Formula & Symmetry & Case & Theory & Remark & Result \\
\hline
reaction Ti(N(CH3)2)3(Cp)* → Ti(cyclo[CCHCHCHCH])(N(CH3)2)3* + H* on Si-terminated C54-TiSi2(111) precovered with 17.6 Ti per nm² & - & slab cell with a surface area of 1.82 nm² & RPBE//rev-vdW-DF2 & the program warned about an electronic state & energy of the transition state relative to the gas-phase reactant -0.82 eV \\
HfO$_{2}$ (hafnium dioxide) & Pca2$_{1}$ & strontium–strontium complex ($\mathrm{Sr_{Hf}}$–$\mathrm{Sr_{Hf}}$), charge -1, spin 1/2, about C1 symmetry, nucleus: O with 1 O at 1.46 Å, 2 Hf at 2.08 to 2.56 Å and 2 Sr at 2.38 to 2.51 Å, part of the defect, 3.41 Å from the atom with the most spin & HSE06 hybrid DFT & the electron may be partly the host's own & principal ¹⁷O hyperfine value (smallest in size) -0.25 MHz; principal ¹⁷O hyperfine value (middle in size) 0.27 MHz; principal ¹⁷O hyperfine value (largest in size) 0.35 MHz; core-polarization part of the isotropic ¹⁷O hyperfine coupling 0.00 MHz \\
gaseous Al(NMe3) & - & name: (trimethylamine)aluminium & G0W0@ωB97X-D3(BJ)//ωB97X-D3(BJ) & not checked against measurements & binding energy of occupied level 1 (counted from the highest, with levels of like energy grouped) 4.8 eV; binding energy of occupied level 2 (counted from the highest, with levels of like energy grouped) 7.8 eV; binding energy of occupied level 3 (counted from the highest, with levels of like energy grouped) 8.6 eV; binding energy of occupied level 4 (counted from the highest, with levels of like energy grouped) 11.4 eV; binding energy of occupied level 5 (counted from the highest, with levels of like energy grouped) 11.6 eV; binding energy of occupied level 6 (counted from the highest, with levels of like energy grouped) 13.8 eV \\
gas-phase reaction of AlH(CH₃)₂ with (CH₃)₂NNH₂ giving AlH(CH₃N(CH₃)NH)(CH₃) and CH₄ & - & - & PW6B95-D3(BJ)//ωB97X-D3(BJ) & the same calculation in ωB97M-V missed its lab check on activation energies & activation enthalpy at 298 K (from separated reactants, singlet path) 10.1 kJ/mol \\
Mo3Al & Pm-3n & Ca migration by the vacancy mechanism, on Mo's site, paired with a vacancy of Mo & r2SCAN meta-GGA & - & Bader charge of Ca (at the transition state) 1.05 e; magnetic moment of Ca (at the transition state) 0 μB; relaxation volume (at the transition state) 8.5 Å³; shortest Ca-Mo distance (at the transition state) 2.57 Å; shortest Ca-Al distance (at the transition state) 2.79 Å \\
Ta$_{2}$AlC & P6$_{3}$/mmc & bismuth diffusion via vacancies, on the Al sublattice, in a pair with one Al vacancy & r2SCAN meta-GGA & this method missed its lab check; may not be converged with the cell's size & activation energy of diffusion at a fixed vacancy concentration 0.07 eV \\
amorphous In-Ga-Zn-O (In:Ga:Zn = 10:1:1) & - & Ga atom (neighbours O at 1.80, 1.83 and 1.87 Å; H at 1.64 Å; nearest metal Zn at 3.12 Å; 1.64 Å from the defect) at an O vacancy holding one H (charge +1; as H on metal; the missing O was bonded to 3 In and 1 Ga; nearest metals Ga at 1.9 Å, In at 2.3 Å, In at 2.5 Å, In at 2.8 Å and In at 3.5 Å) & HSE06 on r²SCAN geometries & such values missed their lab check; a learned potential made the glass & quadrupole coupling C_Q of ⁷¹Ga -9.0 MHz; field-gradient asymmetry η 0.47 \\
reaction H2* + I* → HI* + H* on Al-terminated Al3Ta(110) precovered with 6.5 I per nm² & - & slab cell with a surface area of 1.4 nm² & optB88-vdW//rev-vdW-DF2 & not checked against measurements; the layer rearranges into a higher form than its reference, and a lower one may exist; an adsorbed state may be short-lived; the surface itself rearranges; the layer rearranges into a lower form than its reference; the layer has a lower arrangement that the search missed & reaction energy (each species adsorbed separately) -0.01 eV \\